First-principles data

The (001) surface of WCr in P4/nmm (12.0 Å film) was studied in GGA-PBEsol, where its near-Fermi-level density of states (DOS, window half-width ≈ 0.2 eV) equals 1.026 states/eV per atom.
A (10-11) slab of Ta6V7 in R-3m, #166 (thickness t = 12.8 Å) was studied in HSE06 hybrid DFT, where its near-Fermi-level density of states (DOS, window half-width ≈ 0.2 eV) equals 0.657 states/eV per atom.
A (001) slab of IrPt8 in I4/mmm, #139 (thickness t = 5.8 Å) was studied in r²SCAN+SOC, where its near-Fermi-level density of states (DOS, window half-width ≈ 0.2 eV) equals 1.427 states/eV per atom.
Within DFT-LDA, Y3AgZn2 in P4/mmm, #123 is found to have a near-Fermi-level density of states (DOS, window half-width ≈ 0.2 eV) of 0.988 states/eV per atom.
Within rVV10, BiGaSnTe in R3m, #160 is found to have a near-Fermi-level density of states (DOS, window half-width ≈ 0.2 eV) of 0.164 states/eV per atom, a mean Fermi speed of 4.335 10⁵ m/s, a GH of 10.37 GPa, a Hill-averaged Young's modulus of 27.42 GPa, a c11 of 44.87 GPa and a c12 of 18.62 GPa.
Within GGA-PBEsol, HfTaMn2 in P4/mmm is found to have a near-Fermi-level density of states (DOS, window half-width ≈ 0.2 eV) of 0.821 states/eV per atom, a mean Fermi speed of 3.628 10⁵ m/s, a spin polarisation near the Fermi level of -9.17 %, a GH of 91.30 GPa, a Hill-averaged Young's modulus of 239.6 GPa and a c11 of 397.8 GPa.
A (001) slab of Pd2AuCu2 in C2/m, #12 (thickness t = 8.6 Å) was studied in TASK, where its near-Fermi-level density of states (DOS, window half-width ≈ 0.2 eV) equals 0.346 states/eV per atom.
The (001) surface of Ba3Cu2Si4 in C2/m (8.7 Å film) was studied in HSE06 hybrid DFT, where its near-Fermi-level density of states (DOS, window half-width ≈ 0.2 eV) equals 0.606 states/eV per atom.
The (101) surface of Ba2Ag6As5 in I4/mmm (13.4 Å film) was studied in GGA-PBEsol, where its near-Fermi-level density of states (DOS, window half-width ≈ 0.2 eV) equals 0.377 states/eV per atom.
A (100) film of Au6AgIn2 (about 9 Å thick, with Sn for the outermost In) was studied in BEEF-vdW, where its near-Fermi-level density of states (DOS, window half-width ≈ 0.2 eV) equals 0.357 states/eV per atom.
Within GGA-PBEsol, a (010) slab of Y2CrMoCSi2 in Cm, #8 (thickness t = 7.4 Å) is found to have a near-Fermi-level density of states (DOS, window half-width ≈ 0.2 eV) of 0.599 states/eV per atom.
The (111) surface of Hf2Rh6C in Fm-3m (4.6 Å film) was studied in GGA-PBEsol (remark: doubtful), where its near-Fermi-level density of states (DOS, window half-width ≈ 0.2 eV) equals 1.285 states/eV per atom.
Within GGA-PBEsol, a (010) slab of Rb2PdPtO4 in Amm2, #38 (thickness t = 12.1 Å) is found to have a near-Fermi-level density of states (DOS, window half-width ≈ 0.2 eV) of 0.778 states/eV per atom.
Within rVV10, a (001) film of Ta2Rh2In (around 8 Å in thickness, indices relative to the ordered structure's axes, outermost Ta exchanged for Nb) is found to have a near-Fermi-level density of states (DOS, window half-width ≈ 0.2 eV) of 1.350 states/eV per atom.
Within DFT-LDA, a (100) slab of NiSi2P3 in Imm2, #44 (thickness t = 5.2 Å) is found to have a near-Fermi-level density of states (DOS, window half-width ≈ 0.2 eV) of 0.502 states/eV per atom.
The (100) surface of La4SnSe3 in I4/mmm (9.2 Å film) was studied in HISS (remark: doubtful), where its near-Fermi-level density of states (DOS, window half-width ≈ 0.2 eV) equals 0.256 states/eV per atom.